hydrogenated amorphous silicon nitride (SiN:H) with 20% H (modelled as Si44N62H26), reaction Si-H + H2S → Si-SH + H2 of one molecule with one Si-H bond, at one 1.48 Å bond picked as typical, with the attacked Si bonded to 1 H and 3 N, and the leaving H to 1 Si by r2SCAN+rVV10 (remark: not checked against measurements; the glass is a bond-switching model) => energy of the molecular precursor state relative to the gas-phase molecule plus the empty glass 0.61 eV
a-Si₂N₂O, reaction Si-O + HBr → Si-Br + H-O of one molecule with one Si-O bond, for one representative 1.64 Å Si–O bond, attacked Si coordinated by 1 O and 3 N, leaving O by 2 Si, Si–O–Si angle 126° by r2SCAN+rVV10 (remark: not checked against measurements; a learned potential made the glass) => energy of the molecular precursor state relative to the gas-phase molecule plus the empty glass 0.25 eV
hydrogenated amorphous silicon carbonitride (SiCN:H) with 39% H (modelled as Si36N22C28H54), reaction Si-CH3 + H2O → Si-OH + CH4 of one molecule with one Si-CH3 bond, at one 1.86 Å bond picked as typical, with the attacked Si bonded to 2 N and 2 C, and the leaving C to 3 H and 1 Si at angles of 110°, 110° and 113° to the bond by r2SCAN on r2SCAN+rVV10 geometries (remark: not checked against measurements; the glass is a bond-switching model) => energy of the molecular precursor state relative to the gas-phase molecule plus the empty glass -0.34 eV
amorphous SiBCN network in which 8% of the atoms are hydrogen (simulation cell Si₂₈B₂₄N₅₄C₈H₁₀), reaction Si-C + H2O → Si-OH + H-C of one molecule with one Si-C bond, attack on Si bonded to 3 N and 1 C, cleaving one 1.93 Å bond to C that carries 2 B and 2 Si, at 95°, 112° and 129° to that bond, site chosen for low TS energy by r2SCAN on r2SCAN+rVV10 geometries (remark: not checked against measurements; the glass is a bond-switching model; this glass's gap and easiest reactions may be those of defects) => energy of the molecular precursor state relative to the gas-phase molecule plus the empty glass -0.50 eV
a-SiCN:H (21 at.% H, Si₄₆N₃₂C₂₆H₂₈), reaction Si-C + H2O → Si-OH + H-C of one molecule with one Si-C bond, at one 1.92 Å bond picked as typical, with the attacked Si bonded to 1 H, 1 N and 2 C, and the leaving C to 4 Si at angles of 97°, 111° and 119° to the bond by r2SCAN+rVV10 (remark: not checked against measurements; the glass is a bond-switching model; this glass's gap and easiest reactions may be those of defects) => energy of the molecular precursor state relative to the gas-phase molecule plus the empty glass -0.57 eV
borophosphosilicate glass with three B and two P to 14 Si (modelled as Si28B6P4O75), reaction B-O + HCl → B-Cl + H-O of one molecule with one B-O bond, at one 1.38 Å bond picked as typical, with the attacked B bonded to 3 O, and the leaving O to 1 B and 1 P at an angle of 142° to the bond by PBE0-D3(BJ) on r2SCAN+rVV10 geometries (remark: not checked against measurements; the glass is a bond-switching model) => energy of the molecular precursor state relative to the gas-phase molecule plus the empty glass -0.15 eV
a-SiO₂, reaction Si-O + H2O → Si-OH + H-O of one molecule with one Si-O bond, at a typical Si–O–Si linkage of 142°, breaking bond 1.63 Å, target Si bonded to 4 O, leaving O to 2 Si by r2SCAN+rVV10 (remark: not checked against measurements; a learned potential made the glass) => energy of the molecular precursor state relative to the gas-phase molecule plus the empty glass -0.48 eV
a-HfSiO₄, reaction Hf-O + H2 → Hf-H + H-O of one molecule with one Hf-O bond, one typical site: 2.24 Å bond, attacked Hf with 6 O neighbors, leaving O with 1 Si and 2 Hf neighbors, angles to the bond 104° and 127° by r2SCAN+rVV10 (remark: not checked against measurements; a learned potential made the glass; the search is unsure in glasses with a metal) => energy of the molecular precursor state relative to the gas-phase molecule plus the empty glass -0.08 eV